DFT results

| Compound | Space group | Functional | Electron effective mass for density of states calculations [m_0] | Minimum directional electron effective mass [m_0] | m*e along the heaviest axis [m_0] | Energy separation to the next conduction band at the CBM [eV] | Hole DOS mass [m_0] | Lowest hole effective mass in any crystal direction [m_0] |
|---|---|---|---|---|---|---|---|---|
| Ga2SiO5 | Pnnm | r2SCAN meta-GGA | 0.38 | 0.36 | 0.40 | 2.55 | 7.13 | 3.38 |
| tetragonal MgHfN2 | I41/amd, No. 141 | r2SCAN meta-GGA | 0.375 | 0.201 | 1.376 | 2.43 | 1.34 | 0.588 |
| half-Heusler ZrRuTe | - | r2SCAN+rVV10 | 0.96 | 0.51 | 0.51 | 0.93 | 3.09 | 0.75 |
| rhombohedral LiSnN | R-3m, No. 166 | r2SCAN+rVV10 | 1.32 | 0.40 | 0.60 | 0.88 | 15.43 | 0.59 |